C13H13AgN4O3S (space group P-1), (10-1) surface, ending in 2 H over C2H and C3H, from the bulk band edges by r2SCAN+rVV10 => electron affinity 3.24 eV
Ba4 C4 F2 Mg1 N8 (001) surface (space group P2_1/c), N termination above C, BaN (out of BaN2) and BaN2, from the bulk band edges by hybrid DFT (HSE06) => electron affinity 0.38 eV
As1 P1 Pt1 (210) surface (space group P2_13), P termination above P and 2 Pt, from the bulk band edges by DFT (r2SCAN) => electron affinity 4.56 eV
YSc5N6 (space group C2/m), (131) surface, ending in YSc5N6 over YSc5N6, from the bulk band edges by hybrid DFT (HSE06) => electron affinity 3.00 eV
Cu1 S7 Sn1 Y3 (10-10) surface (space group P6_3), S termination above S and Y, from the bulk band edges by DFT (r2SCAN) => electron affinity 3.89 eV
Ca1 Mg1 O4 Sn1 (110) surface (space group Imma), half a layer of Ca termination above 2 O, from the bulk band edges by DFT (r2SCAN) => electron affinity 2.53 eV
calcite (CaCO3), (0001) surface, half a layer of Ca termination above CO3, from the bulk band edges by DFT (r2SCAN) => electron affinity -0.01 eV
P3 Ru1 (001) surface (space group P-1), P termination above Ru, from the bulk band edges by hybrid DFT (HSE06) => electron affinity 3.96 eV